Hf2Ni4ZnIn (P-3m1)
functional: r2SCAN
abs. cross section per particle volume (small sphere in water, 400–700 nm): 16 μm²/μm³
abs. cross section per particle volume (small sphere in water, 700–1350 nm): 6.8 μm²/μm³

Ac2AgIn3 (Cm, monoclinic)
functional: r2SCAN
shortest Ag–In bond length: 2.88 Å
In–In nearest-neighbor distance: 2.94 Å
shortest Ac–In bond length: 3.43 Å

Zn3(HPO4)(SeO3)2·H2O (P-1)
functional: r2SCAN
formation enthalpy: -1.4 eV atom⁻¹

LiCuThSe3 (Cmcm, orthorhombic)
functional: r2SCAN
formation enthalpy: -1.4 eV atom⁻¹

Ni9Cu2Ga (P4/mmm, tetragonal)
functional: r2SCAN
Ni 3d orbital occupancy per atom: 8.9
centre of gravity of the occupied Ni 3d states with respect to the Fermi energy: -1.96 eV
Cu 3d orbital occupancy per atom: 9.7
centre of gravity of the occupied Cu 3d states with respect to the Fermi energy: -3.11 eV
Ga 4s orbital occupancy per atom: 1.3
centre of gravity of the occupied Ga 4s states with respect to the Fermi energy: -7.75 eV

NaTl2TiBr6 (P-1, triclinic)
functional: r2SCAN+U+rVV10 shifted to the HSE06 gap
n(589 nm) at 41° from c: 2.08
refractive index at 589 nm in a direction 22° from the b axis: 2.10
principal refractive index at 589 nm (21° from a): 2.13

Y6Zn5Sn (Cmmm, orthorhombic)
functional: r2SCAN
Y 4d orbital occupancy per atom: 2.4
centre of gravity of the occupied Y 4d states with respect to the Fermi energy: -1.77 eV
Zn 3d orbital occupancy per atom: 9.9
centre of gravity of the occupied Zn 3d states with respect to the Fermi energy: -7.18 eV
Sn 5s orbital occupancy per atom: 1.4
centre of gravity of the occupied Sn 5s states with respect to the Fermi energy: -7.78 eV

Pm(SO4)F (Pnma)
functional: r2SCAN
formation enthalpy: -2.7 eV atom⁻¹

Ba2CaMg3F12 (R-3m)
functional: r2SCAN
Vzz at the Ba nucleus: -1.53 ×10²¹ V/m²
(Vxx − Vyy)/Vzz at the Ba site: 0.00
absolute value of eQV_zz/h at the barium nucleus: 8.73 MHz
highest nuclear quadrupole resonance frequency of barium: 4.37 MHz
Vzz at the Ca nucleus: 4.31 ×10²¹ V/m²
(Vxx − Vyy)/Vzz at the Ca site: 0.00

PtCu2Au8 (C2/m, monoclinic)
functional: r2SCAN
Vzz at the Cu nucleus: -0.45 ×10²¹ V/m²
(Vxx − Vyy)/Vzz at the Cu site: 0.97
absolute value of eQV_zz/h at the copper nucleus: 2.38 MHz
highest nuclear quadrupole resonance frequency of copper: 1.36 MHz

NbNiIrAl (I-4m2, tetragonal)
functional: r2SCAN
spontaneous magnetization: 0.21 T
spin polarization P at the Fermi energy: -34 %

Sr6N3Cl2F (P-3m1, trigonal)
functional: r2SCAN
cell volume per atom: 22 Å3/atom

CsNiNbO2F4 (C2, monoclinic)
functional: HSE06
calculated VBM–CBM gap: 4.5 eV

RbNaTl2Cl4 (P2/m, monoclinic)
functional: r2SCAN+rVV10
valence-band separation Ev1 − Ev2: 0.58 eV

Y2RhPt3Al4 (P-4m2, tetragonal)
functional: r2SCAN
(ρλ)_max (worst transport axis): 22.4 ×10⁻¹⁶ Ω m²

K3Cu2NiF9 (C2, monoclinic)
functional: r2SCAN+U
calculated VBM–CBM gap: 2.4 eV